DFT results

According to r2SCAN, the (1 1 1) face of FeLiRb2F6 (space group Fm-3m) has a surface energy per unit area of 0.4 J/m2.
According to HSE06 with spin-orbit coupling, CuAsS2 (space group Pnma) has a difference between the direct and fundamental band gaps (HSE06+SOC) of 0.04 eV and a HSE06 band gap reduction due to spin-orbit coupling of 0.01 eV.